## Ru2LaB6 (Immm, No. 71)
r2SCAN meta-GGA results
net magnetization: 0.00 Bohr magnetons per atom

## K4PbO3 (P-1)
r2SCAN meta-GGA results
net magnetization: 0.00 Bohr magnetons per atom

## ThCa2I6 (P-3m1, No. 164)
r2SCAN+rVV10 results
net magnetization: 0.00 Bohr magnetons per atom

## HfKIO6 (P312, No. 149)
r2SCAN meta-GGA results
net magnetization: 0.00 Bohr magnetons per atom

## Ti5O16S2 (I222, No. 23)
HSE06 hybrid DFT results
net magnetization: 0.00 Bohr magnetons per atom

## ScIrB2 (Pnma)
r2SCAN meta-GGA results
net magnetization: 0.00 Bohr magnetons per atom

## Ca2SBr2 (P63/mmc, No. 194)
r2SCAN+rVV10 results
net magnetization: 0.00 Bohr magnetons per atom

## Sn2Hf5Te2Se10 (Pm, No. 6)
r2SCAN+rVV10 results
net magnetization: 0.00 Bohr magnetons per atom

## CrGd3O6 (R-3, No. 148)
r2SCAN+U results
net magnetization: 0.00 Bohr magnetons per atom

## AlHg2CsF6 (Pmmm, No. 47)
r2SCAN meta-GGA results
net magnetization: 0.00 Bohr magnetons per atom

## SrSi2 (P42/mmc, No. 131)
r2SCAN meta-GGA results
net magnetization: 0.00 Bohr magnetons per atom

## NbNi3LiO6 (C2, No. 5)
r2SCAN+U results
net magnetization: 0.00 Bohr magnetons per atom